r²SCAN+rVV10 on rescaled r²SCAN geometries predicts that Br trapped at a vacancy of Cu in CuAl2 [I4/mcm] (Br next to 6 Al and 2 Cu, one Al atom moved from its own site to a site of Cu) (remark: not checked against measurements; the small cell strains the interstitial, raising its energy) has an interstitial Br–vacancy binding energy without zero-point correction (positive = attractive) of 1.18 eV and a zero-point-corrected vacancy binding energy E_bind of interstitial Br (ZPE from r2SCAN, positive when binding is favorable) of 1.19 eV.